## Ga₂Pt₉Ni (P4/mmm, #123)
r2SCAN results
Fermi-level DOS including spin-orbit effects: 0.88 per eV per atom

## CeScGe (I4/mmm)
r2SCAN results
d ln μ/d ln V of the magnetic moment μ: 0.41
inverse volume compressibility: 62.5 GPa

## SnBi₂Tl₂O₆ (P3̄, #147)
r²SCAN+rVV10 results
average volume per atom: 19 Å³/atom

## Al₂Y₂Ge₂C (I4/mmm, #139)
r2SCAN results
stiffness coefficient c11: 181 GPa
stiffness coefficient c12: 87.4 GPa
stiffness coefficient c13: 36.1 GPa
stiffness coefficient c33: 184 GPa
stiffness coefficient c44: 59.5 GPa
stiffness coefficient c66: 110 GPa

## Sc2Ir4AlSi3 (P-4m2)
r2SCAN results
interband ε2 at 3 eV: 16
interband ε2 at 5 eV: 7.1

## Ga₂Ca₃N₄ (C2/m, #12)
r2SCAN results
shear modulus G: 66.8 GPa
Young's modulus: 166 GPa
transverse contraction ratio: 0.25
density: 4.04 g cm⁻³
inverse volume compressibility: 109 GPa
universal anisotropy factor AU: 0.44
experiment: Ga2Ca3N4 (β, tetragonal): density = 4.195 g/cm³ (X-ray density)

## Sn₆Sb₂AsTe₃ (C2/m, #12), 121Sb nuclear gamma resonance (NGR) spectrum
r²SCAN+rVV10 results
δ(Sb) relative to InSb: -0.79 mm/s
Sb quadrupole interaction eQV_zz: -0.51 mm/s

## SrCaTi2O6 (Pmc21)
r2SCAN results
stiffness coefficient c11: 310 GPa
stiffness coefficient c12: 120 GPa
stiffness coefficient c13: 101 GPa
stiffness coefficient c22: 290 GPa
stiffness coefficient c23: 65.8 GPa
stiffness coefficient c33: 257 GPa

## V₂O₅ (Pbam, #55)
r2SCAN results
bandgap pressure coefficient αP: 17.3 meV/GPa
computed hydrostatic deformation potential of the gap (dE_g/dlnV): -0.46 eV
inverse volume compressibility: 26.9 GPa
experiment: V2O5 (Pmmn): bulk modulus = 50 GPa

## GaIrBa₂ (R3m, #160)
r²SCAN+rVV10 results
K0: 21 GPa

## Pt₂Ru₂La₅ (Cmce, #64)
r2SCAN results
bare Drude plasma energy: 2.24 eV
lowest principal unscreened plasma frequency: 2.14 eV
lowest plasmon excitation energy: 11.21 eV
−ε′/ε″ (633 nm): 0.13
solar energy absorption of an opaque layer: 39 %
VLT (10 nm film): 19 %

## Sr4PBr5 (C2/m)
r²SCAN+rVV10 shifted to the HSE06 gap results
photon energy at which the direct absorption coefficient reaches 1 μm⁻¹: 2.81 eV
computed energy difference ΔE (absorption onset minus band gap): 0.02 eV
photon energy at which the direct absorption coefficient reaches 10 μm⁻¹: 3.56 eV
optical absorption coefficient for vertical transitions at a wavelength of 589 nm: 0.00 per μm
ideal solar cell efficiency η (thickness L = 0.5 μm, direct absorption): 6.6 %